Sn2Hg2S3Te (R3m, no. 160)
functional: r2SCAN meta-GGA
hole mass (harmonic mean over directions): 0.238 m_e

Cs2USe4 (I4/mmm, no. 139)
functional: r2SCAN meta-GGA
hole mass (harmonic mean over directions): 0.678 m_e

YAuO2 (P63/mmc), -1.5% uniaxial strain along [11-20]
functional: AM05
hole mass (harmonic mean over directions): 0.752 m_e

Mg2AgAlTe4 (I-42m, no. 121), (100) plane strained biaxially by -0.5%
functional: r2SCAN+rVV10
hole mass (harmonic mean over directions): 0.471 m_e
energy relative to the unstrained cell: 0.223 meV/atom
mean in-plane stress, positive in tension: -0.222 GPa